Simulation summary

When Sn migration by the vacancy mechanism in VN [P-6m2] (on N's site, paired with a vacancy of N) is calculated with RPBE on r2SCAN geometries (remark: not checked against measurements; a structure wasn't relaxed in its final electronic state), the solute–vacancy binding energy (positive = attractive) is 0.79 eV. When a complex of a Li-for-Ga substitution and a F-for-O substitution in monoclinic Ga₂O₃ (charge 0, spin 1/2, on the Ga site with 4 O at a mean 1.84 Å and the O site with 3 Ga at a mean 1.91 Å, about C1 symmetry, nucleus: Ga with 6 O at 1.92 to 2.08 Å, 2.02 Å from the atom with the most spin) is calculated with DD-PBE0 on HSE06 geometries, the nuclear quadrupole coupling constant (NQCC) of gallium-69 is -10.2 MHz and the local spin population from Voronoi analysis is -0.006 electrons.